| crystal | symmetry | case | method | remark | result |
|---|---|---|---|---|---|
| ScAl7N8 | Cm | interstitial Co, an ordered alloy | DD-RSH-CAM | - | r_min(Co–N), charge state q = +3 1.92 angstrom; r_min(Co–N), charge state q = +2 1.99 angstrom; r_min(Co–N), charge state q = +1 2.05 angstrom; r_min(Co–N), charge state q = 0 1.90 angstrom; r_min(Co–N), charge state q = -1 1.94 angstrom |
| Si–Si oxidation by HO2⁻(aq) in silicon modeled as the SiH2(OH)-SiH3 cluster | - | 1 M etchant, +3 explicit H2O, multi-step oxidation | r²SCAN-D4/SMD//B3LYP-D4 | this method missed its lab check; the change with temperature is unreliable | log10 of the per-bond transition state theory rate in s⁻¹ at 80 °C in 1 M etchant 8.3 |
| H at an interstitial site in amorphous In-Ga-Zn oxide (In:Ga:Zn = 2:1:1 at. ratio) | - | charge -1, H coordinated to Ga at 1.57 Å, nearest-neighbour O of H at 2.59 Å | r2SCAN | a learned potential made the glass; this method's wavenumbers just missed their lab check | highest hydrogen mode frequency, harmonic 1818 cm⁻¹; Bader net charge on hydrogen -0.41 e |
| aqueous oxidation of the Si-H bond of Si(OSiH3)3-H (a cluster model of silicon's native oxide) by peracetic acid with HF | - | stepwise oxidation by 1 molar preassociated etchant with 3 added explicit waters | r²SCAN-D4/SMD//B3LYP-D4 | this method missed its lab check | Gibbs free energy barrier at 25 °C (largest rise from the reactants or any preceding minimum) 65.2 kJ/mol; log10(k_Eyring/s⁻¹) per bond at 25 °C with 1 mol/L pre-associated etchant 1.4 |
| beta-gallia | C2/m, monoclinic | N on the O site neighboring the Ga vacancy, charge +4, at a 4-fold site of Ga and a 4-fold site of O, C1 but nearly Cs symmetry, local vibrational mode: the highest of 3, mainly a stretch of O-N | r2SCAN | its lab check passed, but had no case like this | wave number within the harmonic approximation 1408 cm⁻¹; harmonic frequency ω with nitrogen-15 substituted for the defect's nitrogen-14 atom 1374 cm⁻¹; harmonic vibrational frequency with ¹⁸O substituted for ¹⁶O at an O site 1.24 Å from the defect N atom 1391 cm⁻¹ |
| detachment of a C atom from a C6* chain to give CCCCC* + C* on RuAl(100) with Al termination | - | chain-C6: a chain of bare carbon atoms | r²SCAN+rVV10//rev-vdW-DF2 | the same calculation in rev-vdW-DF2 missed its lab check | activation energy (Ea) relative to the adsorbed reactant state 1.80 eV |
| cyclo[CH2CH2CH2CH2CH2CH2CH2CH2]* → cyclo[CH2CH2CH2CH2CH2CH2CH2CH]* + H* on Al-terminated θ-CuAl2(001) | - | - | RPBE//rev-vdW-DF2 | not checked against measurements | ΔEr (each adsorbed species calculated separately) 0.50 eV |
| F2 on am-SiO2 with a surface Si-CH3 concentration of 4.1×10¹⁴ cm⁻² | - | undissociated, 0.69 molecules/nm² | r²SCAN+rVV10 | one small patch, and a learned potential made the glass; at best metastable, as a reacted form is lower in r2SCAN+rVV10 | d_min(F_ads···H_surf), nonbonded 2.48 angstrom; largest-magnitude change in F-F bond length on adsorption (signed) 0.007 angstrom |
| pristine W(110) | - | reaction HfI4 → HfI3* + I*, 1.13 nm² periodic slab, gas held at 10 Pa | transition-state theory on rev-vdW-DF2//r²SCAN+rVV10 | this method missed its lab check on sticking probabilities; other bonds change too | log10 of the reverse rate constant in s⁻¹ at 250 °C 10.0 |
| single Zn atom on free-standing graphene with a six-atom vacancy (one ring removed) whose 6 edge atoms are substituted by O | - | - | rev-vdW-DF2 on r²SCAN+rVV10 geometries | the same calculation in r2SCAN+rVV10 missed its lab check | maximum binding energy over all sites, relative to the free atom (positive = bound) 0.14 eV; saddle-point energy for passing through, measured from the free-atom limit 0.40 eV; energy of the lowest-energy site referenced to the adatom on the pristine sheet -0.01 eV; transition-state energy for passing through the sheet, relative to an adatom on the pristine sheet 0.53 eV |
| pristine Mo(110) | - | reaction [C2H5S]* + Mo(CO)6 → [C2H5S]Mo(CO)5* + CO at a full inhibitor layer of ethanethiol (bound by EtSH → C2H5S* + ½ H2; 5.9 per nm²), 1.54 nm² periodic slab, gas held at 10 Pa | transition-state theory on r²SCAN+rVV10 | not checked against measurements; from a constrained structure, not a true saddle; with estimated vibrations | Arrhenius activation energy of the reaction from the adsorbed state at 250 °C 4.20 eV; log10 A (s⁻¹), reaction from the adsorbed state, 250 °C 9.0; lg(k/s⁻¹) for the reaction starting from the adsorbed state, 250 °C -31.5; log10 of the reaction probability at 250 °C -44.6 |
| Ba-substituted m-phase ZrO2 (P21/c) with a Ba cation fraction of 9.38% and a compensating O-vacancy fraction of 4.69% | - | fully relaxed, single Zr29Ba3O61 SQS | PBEsol | not checked against measurements | average high-frequency dielectric constant ε∞ 5.18 |
| splitting of a free SnClI3 molecule into neutral SnI3 and Cl fragments | - | - | r²SCAN-D4//ωB97X-D3(BJ) | not checked against measurements | bond dissociation energy D_0 3.30 eV |
| amorphous HfO2 with 6.7 OH per nm² | - | reaction O-H* + Hf(NEtMe)4 → O-Hf(NEtMe)3* + HNEtMe (Hf(NEtMe)4 = tetrakis(ethylmethylamido)hafnium) at a full inhibitor layer of trimethoxy(propyl)silane (bound by Si(nPr)(OMe)3 + H* → SiC5H13O2* + CH4O; 2.5 per nm²), less one molecule per cell,, 1.19 nm² cell, gas at 10 Pa | transition-state theory on HSE06-D3(BJ)//r²SCAN+rVV10 | not checked against measurements; one patch of a glass that a learned potential made; with estimated vibrations | log10 of the reverse rate constant in s⁻¹ at 250 °C 2.7; log10 of the reaction probability at 250 °C -14.2 |
| Al(EtCp)(CH3)2 adsorbed on Al/Ni-terminated NiAl(110) | - | - | detailed balance with unit sticking on r²SCAN+rVV10//rev-vdW-DF2 | the same calculation in rev-vdW-DF2 missed its lab check on binding energies | common logarithm of the desorption rate coefficient k_des in s⁻¹ at 200 °C 2.8; common logarithm of the desorption rate coefficient k_des in s⁻¹ at 300 °C 5.7; common logarithm of the desorption rate coefficient k_des in s⁻¹ at 400 °C 7.8 |
| a-InGaZnO4 (cooling rate 3 K/ps) | - | In atom (bonded to 6 O at 2.12 to 2.30 Å), undefected host, quenched structure no. 5 | LAK on r²SCAN geometries | such values missed their lab check, which had only other elements; a learned potential made the glass | C_Q(¹¹⁵In) 111 MHz |
| pristine Ru(0001) | - | reaction C5H7O2* + H2O → Hacac + OH* at a full inhibitor layer of acetylacetone (enol) (bound by Hacac → C5H7O2* + ½ H2; 2.5 per nm²), 1.57 nm² supercell | RPBE//r²SCAN+rVV10 | r2SCAN+rVV10 missed its lab check on layers' densities and losses; a higher saddle may lie on the way | activation energy from the adsorbed state 0.50 eV; ΔETS (vs. separated reactants) 0.82 eV |
| gas-phase abstraction Pt(MeCp)(CH3)3 + OH → Pt(cyclo[C(CH2)CHCHCHCH])(CH3)3 + H2O | - | - | ωB97X-D3(BJ) | - | C–H bond distance (reacting bond, first reactant) 1.10 angstrom; Mayer bond order of the first reactant's reacting carbon–hydrogen bond 0.95; Hirshfeld charge of Pt in the first reactant 0.49 e; Hirshfeld (stockholder) charge on the carbon atom at the site of reaction in the first reactant -0.11 e |
| wurtzite ZnO | P63mc | Fe on Zn's site, in its lowest form at each charge | HSE06 | not checked against measurements | hydrostatic strain-induced shift in formation energy for charge state q = 0 at ΔV/V = -1.5% 19 meV; formation energy at -2% (001) biaxial strain relative to the unstrained crystal, q = 0 30 meV; change in defect formation energy at -1% strain under uniaxial stress along [100] for charge state 0, most favorable orientation -2 meV; change in defect formation energy at +1% strain under uniaxial stress along [100] for charge state 0, most favorable orientation -10 meV |
| an interstitial N2 molecule in amorphous In-Ga-Zn oxide (In:Ga:Zn = 2:3:1) | - | at a site beside a void where it rests at charge 0 as an N2 molecule, with N bonded to no metal, and N bonded to no metal, Fermi level at the conduction band minimum, against N2 gas | HSE06 (relaxed in HSE06) | a learned potential made the glass; not checked against measurements; without dispersion; one site in one model | defect formation energy, q = 0 1.69 eV |
| the gas-phase reaction HN(CH3)2 + cyclo[CH2SiH2CH2SiH2] → CH3N(CH3)SiH2CH2SiH2CH3 | - | second reactant: a molecular model of a carbosilane ring of two Si; surface modeled: a low-k organosilicate | ωB97X-D3(BJ) | - | q_Hirshfeld(Si) at the reaction site in the product 0.35 e |
| hexagonal cuprous phosphide | - | - | r²SCAN+rVV10//rev-vdW-DF2 | not checked against measurements | ΔGf at T = 200 °C (harmonic, reference states: solid Cu, black P) -0.090 eV atom⁻¹; ΔGf at T = 300 °C (harmonic, reference states: solid Cu, black P) -0.098 eV atom⁻¹; ΔGf at T = 400 °C (harmonic, reference states: solid Cu, black P) -0.106 eV atom⁻¹ |
| isolated neutral S–V atom pair | - | lowest unrestricted SCF solution located | scalar-relativistic r²SCAN | spin-contaminated, so the true ground state's may differ | number of spin-up minus spin-down electrons with the atoms 0.5 Å apart 1; number of spin-up minus spin-down electrons with the atoms 0.7 Å apart 1 |
| single Li atom on freestanding monolayer h-BN with a tetravacancy (one B and its three nearest neighbours missing) | - | - | RPBE on r²SCAN+rVV10 geometries | the same calculation in r2SCAN+rVV10 missed its lab check | maximum binding energy over all sites, relative to the free atom (positive = bound) 1.06 eV; energy of the lowest-energy site referenced to the adatom on the pristine sheet -1.13 eV |